First-principles data

formula, space group, system, method, remark, result
SbAgSn2Al2, P-6m2, at 3 GPa, PBE, doubtful, density of states within about 0.2 eV of the Fermi level 0.342 states/eV per atom
Cu2YLaSb4, "P4mm, #99", (110)-plane biaxial strain: +2.4%, revPBE, -, density of states within about 0.2 eV of the Fermi level 0.303 states/eV per atom
Fe2NiSi, F-43m, -, PBE, -, density of states within about 0.2 eV of the Fermi level 0.883 states/eV per atom; mean Fermi velocity 2.981 10⁵ m/s; spin polarisation near the Fermi level -46.71 %; largest spin moment on one atom 2.564 μB
Mn3Zn2O5, "I4/mmm, #139", -, PBEsol, -, density of states within about 0.2 eV of the Fermi level 0.294 states/eV per atom; spin polarisation near the Fermi level 19.56 %; largest spin moment on one atom 4.259 μB
TaAl, Pm-3m, -, PBEsol, -, density of states within about 0.2 eV of the Fermi level 0.967 states/eV per atom; mean Fermi velocity 4.347 10⁵ m/s; energy relative to the C2/m structure 203.8 meV/atom
Ti2CdPb, Pmmm, +0.75% biaxial strain in the (001) plane, r2SCAN+rVV10, -, "density of states within about 0.2 eV of the Fermi level 0.708 states/eV per atom; mean Fermi velocity 3.494 10⁵ m/s; energy relative to the unstrained cell 1.194 meV/atom; mean in-plane stress, positive in tension 1.448 GPa"
NiCo2Si6, "P-3m1, #164", -, PBEsol, -, density of states within about 0.2 eV of the Fermi level 0.230 states/eV per atom
MoNbS4, Cmmm, -, r²SCAN, -, density of states within about 0.2 eV of the Fermi level 0.642 states/eV per atom
TiNbAl6, C2/m, at 8 GPa, PBEsol, -, density of states within about 0.2 eV of the Fermi level 0.314 states/eV per atom
SiSn, "R-3m, #166", -, SCAN, -, density of states within about 0.2 eV of the Fermi level 0.187 states/eV per atom; mean Fermi velocity 4.547 10⁵ m/s
Zr2CN, "R-3m, #166", -, revPBE, -, density of states within about 0.2 eV of the Fermi level 0.257 states/eV per atom; mean Fermi velocity 8.047 10⁵ m/s
MoW2Nb2, "C2/m, #12", (001)-plane biaxial strain: -2%, rSCAN, -, density of states within about 0.2 eV of the Fermi level 0.481 states/eV per atom
PdPtIr2Si4, "Pm, #6", -, LAK, -, density of states within about 0.2 eV of the Fermi level 0.158 states/eV per atom
In2Pd, "R3m, #160", -, rSCAN, -, density of states within about 0.2 eV of the Fermi level 0.396 states/eV per atom; mean Fermi velocity 8.054 10⁵ m/s
Cu2ZnSnO4, P4mm, -, LDA+U, -, density of states within about 0.2 eV of the Fermi level 0.306 states/eV per atom
WAlN2, P3m1, -, PBE, -, density of states within about 0.2 eV of the Fermi level 0.677 states/eV per atom; mean Fermi velocity 2.429 10⁵ m/s